DFT results

crystal	space group	system	method	remark	result
AsO6Ra2Y	Fm-3m, #225	-	BEEF-vdW	-	calculated smallest direct gap 2.763 eV
ordered Sn0.25Ge0.75Se0.5Te0.5	Cm, #8	-	HISS	doubtful: it relaxed to a cell whose proportions differ from the given one's by over 8%	calculated band gap 0.75 eV
Pt2S3Se3V	P3m1, #156	-	rVV10+SOC	-	density of states within about 0.2 eV of the Fermi level 0.313 states/eV per atom; largest spin moment on one atom 1.332 μB; largest orbital moment on one atom, in size 0.037 μB
Cu3Au-type Cu3Pt	-	+3% uniaxial strain along [110], other dimensions held	r2SCAN+rVV10	-	density of states within about 0.2 eV of the Fermi level 0.434 states/eV per atom; mean Fermi velocity 6.037 10⁵ m/s